1. free pair of neutral sodium and silicon atoms, most stable electronic state found, E = 0 for the dissociated atoms: scalar-relativistic LDA (remark: not checked against measurements) energy relative to the separated atoms at R = 2.4 Å -1.482 eV
2. free pair of neutral krypton and molybdenum atoms, most stable electronic state found, E = 0 for the dissociated atoms: scalar-relativistic r²SCAN (remark: not checked against measurements) energy relative to the separated atoms at R = 1.3 Å 58.37 eV, energy relative to the separated atoms at R = 1.4 Å 39.60 eV, energy relative to the separated atoms at R = 1.5 Å 26.97 eV, energy relative to the separated atoms at R = 1.6 Å 18.49 eV, energy relative to the separated atoms at R = 1.8 Å 8.883 eV, energy relative to the separated atoms at R = 2 Å 4.589 eV
3. free pair of neutral aluminum and silicon atoms, most stable electronic state found, E = 0 for the dissociated atoms: scalar-relativistic CCSD(T) (remark: not checked against measurements) energy relative to the separated atoms at R = 0.9 Å 72.29 eV, energy relative to the separated atoms at R = 1 Å 49.45 eV, energy relative to the separated atoms at R = 1.1 Å 34.78 eV, energy relative to the separated atoms at R = 1.2 Å 24.77 eV, energy relative to the separated atoms at R = 1.3 Å 17.38 eV, energy relative to the separated atoms at R = 1.4 Å 11.70 eV
4. free pair of neutral oxygen and technetium atoms, most stable electronic state found, E = 0 for the dissociated atoms: scalar-relativistic MP2 (remark: not checked against measurements) energy relative to the separated atoms at R = 1.3 Å 0.036 eV, energy relative to the separated atoms at R = 1.4 Å -3.098 eV, energy relative to the separated atoms at R = 1.5 Å -4.548 eV
5. free pair of neutral yttrium and rhenium atoms, most stable electronic state found, E = 0 for the dissociated atoms: scalar-relativistic r²SCAN (remark: not checked against measurements) energy relative to the separated atoms at R = 0.8 Å 604.5 eV, energy relative to the separated atoms at R = 0.9 Å 364.9 eV, energy relative to the separated atoms at R = 1 Å 221.6 eV
6. free pair of neutral chlorine and molybdenum atoms, most stable electronic state found, E = 0 for the dissociated atoms: scalar-relativistic r²SCAN (remark: not checked against measurements) energy relative to the separated atoms at R = 2 Å -2.983 eV
7. free pair of neutral helium and silicon atoms, most stable electronic state found, E = 0 for the dissociated atoms: scalar-relativistic CCSD(T) (remark: not checked against measurements) energy relative to the separated atoms at R = 0.6 Å 66.65 eV, energy relative to the separated atoms at R = 0.7 Å 39.59 eV, energy relative to the separated atoms at R = 0.8 Å 23.73 eV, energy relative to the separated atoms at R = 0.9 Å 14.40 eV, energy relative to the separated atoms at R = 1 Å 8.899 eV, energy relative to the separated atoms at R = 1.1 Å 5.641 eV
8. free pair of neutral arsenic and lutetium atoms, most stable electronic state found, E = 0 for the dissociated atoms: scalar-relativistic ωB97M-V (remark: not checked against measurements) energy relative to the separated atoms at R = 0.8 Å 474.5 eV, energy relative to the separated atoms at R = 0.9 Å 290.8 eV, energy relative to the separated atoms at R = 1 Å 183.3 eV, energy relative to the separated atoms at R = 1.1 Å 116.6 eV, energy relative to the separated atoms at R = 1.2 Å 74.44 eV, energy relative to the separated atoms at R = 1.3 Å 47.72 eV
9. free pair of neutral sulfur and arsenic atoms, most stable electronic state found, E = 0 for the dissociated atoms: scalar-relativistic r²SCAN (remark: not checked against measurements) energy relative to the separated atoms at R = 1.8 Å -3.150 eV, energy relative to the separated atoms at R = 2 Å -4.051 eV
10. free pair of neutral neon and silver atoms, most stable electronic state found, E = 0 for the dissociated atoms: scalar-relativistic ωB97M-V (remark: not checked against measurements) energy relative to the separated atoms at R = 0.5 Å 932.4 eV, energy relative to the separated atoms at R = 0.6 Å 520.6 eV, energy relative to the separated atoms at R = 0.7 Å 308.4 eV, energy relative to the separated atoms at R = 0.8 Å 191.1 eV, energy relative to the separated atoms at R = 0.9 Å 121.9 eV, energy relative to the separated atoms at R = 1 Å 79.02 eV
11. free pair of neutral neon and selenium atoms, most stable electronic state found, E = 0 for the dissociated atoms: scalar-relativistic Hartree-Fock (remark: not checked against measurements) energy relative to the separated atoms at R = 2.8 Å 0.144 eV, energy relative to the separated atoms at R = 3 Å 0.073 eV
12. an isolated pair of neutral Kr and Cd atoms, lowest electronic state found, relative to the separate atoms: scalar-relativistic Hartree-Fock (remark: not checked against measurements) energy relative to the separated atoms at R = 3.5 Å 0.167 eV
13. free pair of neutral hydrogen and manganese atoms, most stable electronic state found, E = 0 for the dissociated atoms: scalar-relativistic Hartree-Fock (remark: not checked against measurements) energy relative to the separated atoms at R = 0.6 Å 37.61 eV, energy relative to the separated atoms at R = 0.7 Å 22.89 eV, energy relative to the separated atoms at R = 0.8 Å 14.54 eV, energy relative to the separated atoms at R = 0.9 Å 9.413 eV, energy relative to the separated atoms at R = 1 Å 5.999 eV, energy relative to the separated atoms at R = 1.1 Å 3.569 eV
14. free pair of neutral neon and gallium atoms, most stable electronic state found, E = 0 for the dissociated atoms: scalar-relativistic ωB97M-V (remark: not checked against measurements) energy relative to the separated atoms at R = 1 Å 49.07 eV, energy relative to the separated atoms at R = 1.1 Å 29.94 eV, energy relative to the separated atoms at R = 1.2 Å 18.62 eV, energy relative to the separated atoms at R = 1.3 Å 11.85 eV, energy relative to the separated atoms at R = 1.4 Å 7.727 eV, energy relative to the separated atoms at R = 1.5 Å 5.163 eV
15. an isolated pair of neutral Be and S atoms, lowest electronic state found, relative to the separate atoms: scalar-relativistic Hartree-Fock (remark: not checked against measurements) energy relative to the separated atoms at R = 0.7 Å 76.15 eV, energy relative to the separated atoms at R = 0.8 Å 51.35 eV, energy relative to the separated atoms at R = 0.9 Å 35.12 eV, energy relative to the separated atoms at R = 1 Å 23.13 eV, energy relative to the separated atoms at R = 1.1 Å 14.15 eV, energy relative to the separated atoms at R = 1.2 Å 7.801 eV
16. an isolated pair of neutral Cd and Bi atoms, lowest electronic state found, relative to the separate atoms: scalar-relativistic Hartree-Fock (remark: not checked against measurements; lacks spin-orbit coupling, which matters here) energy relative to the separated atoms at R = 2 Å 6.870 eV, energy relative to the separated atoms at R = 2.2 Å 3.444 eV, energy relative to the separated atoms at R = 2.4 Å 1.627 eV, energy relative to the separated atoms at R = 2.6 Å 0.762 eV, energy relative to the separated atoms at R = 2.8 Å 0.378 eV
17. free pair of neutral boron and thallium atoms, most stable electronic state found, E = 0 for the dissociated atoms: scalar-relativistic MP2 (remark: not checked against measurements; lacks spin-orbit coupling, which matters here) energy relative to the separated atoms at R = 1.4 Å 8.726 eV, energy relative to the separated atoms at R = 1.5 Å 4.786 eV, energy relative to the separated atoms at R = 1.6 Å 2.364 eV, energy relative to the separated atoms at R = 1.8 Å -0.202 eV, energy relative to the separated atoms at R = 2 Å -1.113 eV
18. free pair of neutral argon and rhenium atoms, most stable electronic state found, E = 0 for the dissociated atoms: scalar-relativistic MP2 (remark: not checked against measurements; lacks spin-orbit coupling, which matters here) energy relative to the separated atoms at R = 1.6 Å 12.66 eV, energy relative to the separated atoms at R = 1.8 Å 6.471 eV, energy relative to the separated atoms at R = 2 Å 3.338 eV, energy relative to the separated atoms at R = 2.2 Å 1.879 eV, energy relative to the separated atoms at R = 2.4 Å 1.114 eV, energy relative to the separated atoms at R = 2.6 Å 0.660 eV
19. an isolated pair of neutral N and Cr atoms, lowest electronic state found, relative to the separate atoms: scalar-relativistic Hartree-Fock (remark: not checked against measurements) energy relative to the separated atoms at R = 0.8 Å 61.79 eV, energy relative to the separated atoms at R = 0.9 Å 34.83 eV, energy relative to the separated atoms at R = 1 Å 20.10 eV, energy relative to the separated atoms at R = 1.1 Å 11.79 eV, energy relative to the separated atoms at R = 1.2 Å 7.101 eV, energy relative to the separated atoms at R = 1.3 Å 4.530 eV
20. free pair of neutral cadmium and antimony atoms, most stable electronic state found, E = 0 for the dissociated atoms: scalar-relativistic ωB97M-V (remark: not checked against measurements) energy relative to the separated atoms at R = 0.35 Å 9158.2 eV, energy relative to the separated atoms at R = 0.4 Å 6357.1 eV, energy relative to the separated atoms at R = 0.45 Å 4617.8 eV, energy relative to the separated atoms at R = 0.5 Å 3441.1 eV, energy relative to the separated atoms at R = 0.6 Å 1958.6 eV, energy relative to the separated atoms at R = 0.7 Å 1134.0 eV
21. an isolated pair of neutral Ne and La atoms, lowest electronic state found, relative to the separate atoms: scalar-relativistic LDA (remark: not checked against measurements) energy relative to the separated atoms at R = 1.1 Å 55.15 eV, energy relative to the separated atoms at R = 1.2 Å 37.05 eV, energy relative to the separated atoms at R = 1.3 Å 25.38 eV, energy relative to the separated atoms at R = 1.4 Å 17.44 eV, energy relative to the separated atoms at R = 1.5 Å 11.87 eV, energy relative to the separated atoms at R = 1.6 Å 7.965 eV
22. free pair of neutral beryllium and tellurium atoms, most stable electronic state found, E = 0 for the dissociated atoms: scalar-relativistic PBE0 (remark: not checked against measurements) energy relative to the separated atoms at R = 0.125 Å 9497.4 eV, energy relative to the separated atoms at R = 0.15 Å 6935.3 eV, energy relative to the separated atoms at R = 0.2 Å 4098.2 eV, energy relative to the separated atoms at R = 0.25 Å 2588.7 eV, energy relative to the separated atoms at R = 0.3 Å 1709.3 eV, energy relative to the separated atoms at R = 0.35 Å 1180.4 eV
23. free pair of neutral potassium and cobalt atoms, most stable electronic state found, E = 0 for the dissociated atoms: scalar-relativistic ωB97M-V (remark: not checked against measurements) energy relative to the separated atoms at R = 0.2 Å 9682.2 eV, energy relative to the separated atoms at R = 0.25 Å 6025.0 eV, energy relative to the separated atoms at R = 0.3 Å 3887.9 eV, energy relative to the separated atoms at R = 0.35 Å 2602.2 eV, energy relative to the separated atoms at R = 0.4 Å 1814.7 eV, energy relative to the separated atoms at R = 0.45 Å 1316.4 eV
24. free pair of neutral indium and hafnium atoms, most stable electronic state found, E = 0 for the dissociated atoms: scalar-relativistic MP2 (remark: not checked against measurements; lacks spin-orbit coupling, which matters here) energy relative to the separated atoms at R = 2 Å 4.040 eV, energy relative to the separated atoms at R = 2.4 Å -0.783 eV, energy relative to the separated atoms at R = 2.6 Å -1.064 eV
25. free pair of neutral hydrogen and lithium atoms, most stable electronic state found, E = 0 for the dissociated atoms: scalar-relativistic ωB97M-V (remark: not checked against measurements) energy relative to the separated atoms at R = 0.6 Å 11.53 eV, energy relative to the separated atoms at R = 0.7 Å 6.889 eV, energy relative to the separated atoms at R = 0.8 Å 3.681 eV, energy relative to the separated atoms at R = 0.9 Å 1.462 eV, energy relative to the separated atoms at R = 1 Å -0.060 eV, energy relative to the separated atoms at R = 1.1 Å -1.087 eV
26. an isolated pair of neutral Si and Y atoms, lowest electronic state found, relative to the separate atoms: scalar-relativistic ωB97M-V (remark: not checked against measurements) energy relative to the separated atoms at R = 1.1 Å 74.99 eV, energy relative to the separated atoms at R = 1.2 Å 49.22 eV, energy relative to the separated atoms at R = 1.3 Å 31.83 eV, energy relative to the separated atoms at R = 1.4 Å 20.49 eV, energy relative to the separated atoms at R = 1.5 Å 13.07 eV, energy relative to the separated atoms at R = 1.6 Å 8.161 eV
27. an isolated pair of neutral H and Pd atoms, lowest electronic state found, relative to the separate atoms: scalar-relativistic MP2 (remark: not checked against measurements) energy relative to the separated atoms at R = 1.2 Å -0.871 eV, energy relative to the separated atoms at R = 1.3 Å -1.641 eV
28. free pair of neutral nitrogen and technetium atoms, most stable electronic state found, E = 0 for the dissociated atoms: scalar-relativistic LDA (remark: not checked against measurements) energy relative to the separated atoms at R = 0.15 Å 9885.2 eV, energy relative to the separated atoms at R = 0.2 Å 5817.4 eV, energy relative to the separated atoms at R = 0.25 Å 3672.1 eV, energy relative to the separated atoms at R = 0.3 Å 2402.8 eV, energy relative to the separated atoms at R = 0.35 Å 1628.5 eV, energy relative to the separated atoms at R = 0.4 Å 1142.5 eV
29. free pair of neutral aluminum and rhodium atoms, most stable electronic state found, E = 0 for the dissociated atoms: scalar-relativistic MP2 (remark: not checked against measurements) energy relative to the separated atoms at R = 1.8 Å -3.071 eV, energy relative to the separated atoms at R = 2 Å -4.453 eV
30. free pair of neutral aluminum and technetium atoms, most stable electronic state found, E = 0 for the dissociated atoms: scalar-relativistic CCSD(T) (remark: not checked against measurements) energy relative to the separated atoms at R = 0.6 Å 607.1 eV, energy relative to the separated atoms at R = 0.7 Å 371.2 eV, energy relative to the separated atoms at R = 0.8 Å 237.7 eV, energy relative to the separated atoms at R = 0.9 Å 153.5 eV, energy relative to the separated atoms at R = 1 Å 98.50 eV, energy relative to the separated atoms at R = 1.1 Å 62.88 eV
31. free pair of neutral bromine and iodine atoms, most stable electronic state found, E = 0 for the dissociated atoms: scalar-relativistic Hartree-Fock (remark: not checked against measurements) energy relative to the separated atoms at R = 0.7 Å 936.8 eV, energy relative to the separated atoms at R = 0.8 Å 571.5 eV, energy relative to the separated atoms at R = 0.9 Å 357.4 eV, energy relative to the separated atoms at R = 1 Å 232.7 eV, energy relative to the separated atoms at R = 1.1 Å 156.4 eV, energy relative to the separated atoms at R = 1.2 Å 106.9 eV
32. free pair of neutral argon and tungsten atoms, most stable electronic state found, E = 0 for the dissociated atoms: scalar-relativistic PBE0 (remark: not checked against measurements) energy relative to the separated atoms at R = 0.3 Å 7714.8 eV, energy relative to the separated atoms at R = 0.35 Å 5155.4 eV, energy relative to the separated atoms at R = 0.4 Å 3558.6 eV, energy relative to the separated atoms at R = 0.45 Å 2500.3 eV, energy relative to the separated atoms at R = 0.5 Å 1793.0 eV, energy relative to the separated atoms at R = 0.6 Å 989.6 eV